Simulation summary

We ran vdW-DF3-opt1 on an atomically thin sheet of monoclinic HfNb2Te6 (C2/m, No. 12) (layer number N = 1) and found that its vacuum work function is 4.97 eV.
When tetragonal Lu2Ni2In (100) (P4/mbm, No. 127) (10.8 Å thick layer) is calculated with HSE06, the vacuum work function is 3.10 eV.
We ran rev-vdW-DF2 on the (0001) surface of Mg2PdAl (P63/mmc) (17.2 Å film) and found that its vacuum work function is 3.16 eV.
When orthorhombic Ti3Ir2NiIn2Al (010) (Amm2, No. 38) (12.6 Å thick layer) is calculated with PBEsol, the vacuum work function is 4.46 eV.